First-principles data

[MACE-MPA-0+D3(BJ) (machine-learned potential)] trigonal Sn₃Zr₂S₁₀ (P-3m1, #164): c44 = 12.85 GPa, ν_VRH = 0.258
[Stillinger-Weber (force field)] Zn5S2SeTe2 (R3m): c44 = 27.32 GPa, ν_VRH = 0.335, longitudinal acoustic velocity (polycrystalline average) = 5.327 km/s, vt (polycrystal) = 2.653 km/s, ΘD (elastic) = 307.5 K
[GFN1-xTB (tight binding)] trigonal CGe₄Si (P3m1, #156): c44 = 28.83 GPa, ν_VRH = 0.429, Vickers hardness HV from an empirical formula = 2.015 GPa
[PET-OMAD-S (machine-learned potential)] tetragonal YLa₂Sc (P4/mmm, #123) (remark: doubtful: it relaxed to a cell whose proportions differ from the given one's by over 8%): c44 = 23.55 GPa, ν_VRH = 0.365, longitudinal acoustic velocity (polycrystalline average) = 2.875 km/s, vt (polycrystal) = 1.327 km/s, ΘD (elastic) = 142.3 K